DFT results

CuSb2As (P4mm)
functional: r²SCAN
density: 7.15 g/cm³
energy above competing phases: 188 meV/atom
cohesive energy: 2.78 eV/atom
states at Fermi level: 0.40 per eV per atom

Ba6Ni5O15 (R32), (01-12) surface
functional: r²SCAN
adsorption energy of H by r2SCAN: -2.25 eV